At the vdW-DF-C09 level, a neutral palladium-on-lithium antisite defect (Pd_Li) in Li2PdH4 (space group I4/mmm, #139) (supercell size: 28 atoms) (remark: doubtful) shows a net spin magnetic moment per cell of 0.005 μ_B and a maximum local spin moment of 0.002 μ_B.
According to AM05, indium at the germanium position (In_Ge) in Mg2GeSiO6 (space group R3, #146) (sublattice concentration 1/4) (remark: doubtful) has a net spin magnetic moment per cell of 0.002 μ_B and a maximum local spin moment of 0.000 μ_B.
According to DFT-PBEsol, hafnium at the indium position (Hf_In) (site 2 of 2) in InAl2P3 (space group Cm, #8) (sublattice concentration 1/6) (remark: doubtful) has a net spin magnetic moment per cell of 0.322 μ_B and a maximum local spin moment of 0.083 μ_B.
At the DFT-PBE level, a neutral vacancy on the potassium sublattice (V_K) in KNbO3 (potassium niobate) (space group Amm2, #38) (supercell size: 30 atoms) (remark: doubtful) shows a net spin magnetic moment per cell of 0.210 μ_B and a maximum local spin moment of 0.024 μ_B.